Calculated properties

r²SCAN predicts that a Cd atom occupying an Au lattice site in AuCr4GaS8 (space group F-43m, #216) (1/4 substitution) (remark: not the ground state; doubtful) has a spin polarisation near the Fermi level of 33.57 %.

r²SCAN gives the (110) surface of CoPtZn2 (space group Fm-3m) (6.2 Å film) (remark: doubtful) a spin polarisation near the Fermi level of -26.88 %.